First-principles data

Calculations on ZrNi$_7$ [P$\bar{6}$m2, hexagonal] with LDA yield a calculated E$_g$ of 0.0 eV.
Calculations on C8H8N2O2 [C2/c] (at 4.5 GPa) with evGW0@PBEsol yield a calculated E$_g$ of 4.1 eV.
With SOGGA11-X, we obtain for CS$_2$ [Pa$\bar{3}$, cubic] ((001) in-plane biaxial strain of +1.6%, no out-of-plane cell relaxation) a calculated E$_g$ of 6.1 eV.
Calculations on TiMo$_2$Al$_2$ [P4/mbm, tetragonal] ((110) in-plane biaxial strain of -3.6%, no out-of-plane cell relaxation) with HSE06 yield a calculated E$_g$ of 0.0 eV.
Calculations on BiGaWO6 [P312] with MS2 yield a calculated E$_g$ of 1.7 eV.
With MS0, we obtain for Na2ZnSnSSe3 [Cm] a calculated E$_g$ of 0.8 eV.
With TASK, we obtain for La$_2$TaNbO$_8$ [C2, monoclinic] (biaxially strained by -0.8% in the (100) plane) a calculated E$_g$ of 4.8 eV.
Calculations on MgCN$_2$ [R$\bar{3}$m, rhombohedral] with PBEsol yield a calculated E$_g$ of 3.7 eV.
With r²SCAN, we obtain for cubic HfO$_6$RhSr$_2$ [#225] (at 10 gigapascals) a calculated E$_g$ of 0.0 eV.
Calculations on CoNi$_3$ [I4/mmm, tetragonal] (constrained to the PtNi$_3$ lattice) with HSE06 (remark: doubtful: the cell isn't fully relaxed) yield a calculated E$_g$ of 0.0 eV.
With HSE06, we obtain for RbIBr [Cm, monoclinic] a calculated E$_g$ of 1.9 eV.
With r²SCAN, we obtain for WMoO$_6$ [P4/mmm, tetragonal] (P = 2.5 GPa) a calculated E$_g$ of 0.2 eV.